First-principles data

1. Ti4SnSb (No. 107): r2SCAN meta-GGA electrons per atom (filled shells, Sb 5s) 1.5, band centre from the Fermi level (filled shells, Sb 5s) -10.52 eV, electrons per atom (filled shells, Sb 5p) 3.8, band centre from the Fermi level (filled shells, Sb 5p) -3.83 eV
2. PdCu7 (No. 225): r2SCAN meta-GGA permittivity at 633 nm (ε1) -13, permittivity at 633 nm (ε2) 14